B2CTe, sheet, two layers, parallel, B over Te
functional: PBEsol
density of states N(E) averaged over approximately E_F ± 0.2 eV: 0.247 states/eV per atom

FeI2, two-dimensional (2D) nanosheet
functional: PBE
density of states N(E) averaged over approximately E_F ± 0.2 eV: 1.302 states/eV per atom
spin polarisation in the vicinity of the Fermi level: -99.99 %
largest atomic spin magnetic moment: 3.287 Bohr magnetons

VS2, two-dimensional (2D) nanosheet, bilayer, parallel stacking, S over S
functional: PBEsol
density of states N(E) averaged over approximately E_F ± 0.2 eV: 0.701 states/eV per atom
spin polarisation in the vicinity of the Fermi level: -14.05 %
largest atomic spin magnetic moment: 0.490 Bohr magnetons

GeSb2S4, sheet, two layers, parallel, S over Sb
functional: rev-vdW-DF2
density of states N(E) averaged over approximately E_F ± 0.2 eV: 0.112 states/eV per atom
bilayer E_bind per unit area: 0.298 J/m²

TaS2, two-dimensional (2D) nanosheet
functional: PBE+D3(BJ)
density of states N(E) averaged over approximately E_F ± 0.2 eV: 0.747 states/eV per atom

CoO2, two-dimensional (2D) nanosheet, bilayer, parallel stacking, O over O
functional: r2SCAN+rVV10
density of states N(E) averaged over approximately E_F ± 0.2 eV: 0.650 states/eV per atom
spin polarisation in the vicinity of the Fermi level: -99.52 %
largest atomic spin magnetic moment: 0.721 Bohr magnetons

ZrSeTe, two-dimensional (2D) nanosheet, 2L, θ = 180°, Se atop Te
functional: PBE+D3(BJ)
density of states N(E) averaged over approximately E_F ± 0.2 eV: 0.242 states/eV per atom
bilayer E_bind per unit area: 0.306 J/m²

NbS2, sheet, two layers, parallel, S over S
functional: PBE+D3(BJ)
density of states N(E) averaged over approximately E_F ± 0.2 eV: 0.838 states/eV per atom
bilayer E_bind per unit area: 0.377 J/m²

NbSe2, two-dimensional (2D) nanosheet, 2L, θ = 180°, Se atop Nb
functional: PBE
density of states N(E) averaged over approximately E_F ± 0.2 eV: 0.887 states/eV per atom

Al2GeI2, two-dimensional (2D) nanosheet
functional: LDA (VWN)
density of states N(E) averaged over approximately E_F ± 0.2 eV: 0.218 states/eV per atom

HfSTe, two-dimensional (2D) nanosheet
functional: LDA
density of states N(E) averaged over approximately E_F ± 0.2 eV: 0.270 states/eV per atom

NbOS, sheet, two layers, turned 180°, O over S
functional: PBE
density of states N(E) averaged over approximately E_F ± 0.2 eV: 1.188 states/eV per atom

NbSSe, two-dimensional (2D) nanosheet, parallel-stacked bilayer with Se in the hollow position
functional: PBE
density of states N(E) averaged over approximately E_F ± 0.2 eV: 0.893 states/eV per atom

PbTl2GeTe2, two-dimensional (2D) nanosheet
functional: LDA
density of states N(E) averaged over approximately E_F ± 0.2 eV: 0.066 states/eV per atom

Ti2Te2P, sheet, two layers, turned 180°, Te over P
functional: LDA
density of states N(E) averaged over approximately E_F ± 0.2 eV: 0.475 states/eV per atom

FeBr2, two-dimensional (2D) nanosheet, double layer, interlayer rotation 180°, Br over a subsurface Br site
functional: LDA
density of states N(E) averaged over approximately E_F ± 0.2 eV: 1.081 states/eV per atom
spin polarisation in the vicinity of the Fermi level: -100 %
largest atomic spin magnetic moment: 3.442 Bohr magnetons

HfSeTe, sheet, two layers, parallel, Te over Te
functional: r²SCAN
density of states N(E) averaged over approximately E_F ± 0.2 eV: 0.137 states/eV per atom

VTe2, two-dimensional (2D) nanosheet, double layer, interlayer rotation 180°, Te over a subsurface Te site
functional: LDA
density of states N(E) averaged over approximately E_F ± 0.2 eV: 0.877 states/eV per atom
largest atomic spin magnetic moment: 0.043 Bohr magnetons

B2S2Te, sheet, two layers, turned 180°, S over B
functional: LDA
density of states N(E) averaged over approximately E_F ± 0.2 eV: 0.319 states/eV per atom

ZrTe2, two-dimensional (2D) nanosheet, bilayer, parallel stacking, Te above subsurface Te
functional: LDA
density of states N(E) averaged over approximately E_F ± 0.2 eV: 0.326 states/eV per atom

In2Te3, two-dimensional (2D) nanosheet, bilayer, parallel stacking, Te over Te
functional: LDA
density of states N(E) averaged over approximately E_F ± 0.2 eV: 0.453 states/eV per atom

TaSTe, sheet, two layers, parallel, S over Ta
functional: r²SCAN
density of states N(E) averaged over approximately E_F ± 0.2 eV: 0.702 states/eV per atom

GaSb, two-dimensional (2D) nanosheet, 2L, θ = 180°, Sb atop Sb
functional: LDA
density of states N(E) averaged over approximately E_F ± 0.2 eV: 0.399 states/eV per atom
bilayer E_bind per unit area: 0.238 J/m²

TiSeTe, two-dimensional (2D) nanosheet, parallel-stacked bilayer, Se on top of Ti
functional: PBE+D3(BJ)
density of states N(E) averaged over approximately E_F ± 0.2 eV: 0.437 states/eV per atom
bilayer E_bind per unit area: 0.479 J/m²

TaSe2, sheet, two layers, parallel, Se over a hollow
functional: SCAN
density of states N(E) averaged over approximately E_F ± 0.2 eV: 0.760 states/eV per atom

PtClBr, two-dimensional (2D) nanosheet
functional: LDA
density of states N(E) averaged over approximately E_F ± 0.2 eV: 2.026 states/eV per atom

Pt2STe, two-dimensional (2D) nanosheet, 2L, θ = 180°, S atop Pt
functional: LDA
density of states N(E) averaged over approximately E_F ± 0.2 eV: 0.546 states/eV per atom

VSSe, sheet, two layers, turned 180°, Se over V
functional: revPBE
density of states N(E) averaged over approximately E_F ± 0.2 eV: 0.496 states/eV per atom
spin polarisation in the vicinity of the Fermi level: -1.64 %
largest atomic spin magnetic moment: 0.806 Bohr magnetons

CoTe2, two-dimensional (2D) nanosheet
functional: PBEsol
density of states N(E) averaged over approximately E_F ± 0.2 eV: 0.702 states/eV per atom

PtNiSe2, two-dimensional (2D) nanosheet, 2L, θ = 180°, Se atop Se
functional: optB88-vdW
density of states N(E) averaged over approximately E_F ± 0.2 eV: 0.523 states/eV per atom

TiS2, two-dimensional (2D) nanosheet, parallel-stacked bilayer, S on top of Ti
functional: PBE+D3(BJ)
density of states N(E) averaged over approximately E_F ± 0.2 eV: 0.148 states/eV per atom
bilayer E_bind per unit area: 0.424 J/m²

SnSTe, two-dimensional (2D) nanosheet, parallel-stacked bilayer, Te on top of S
functional: LDA
density of states N(E) averaged over approximately E_F ± 0.2 eV: 0.385 states/eV per atom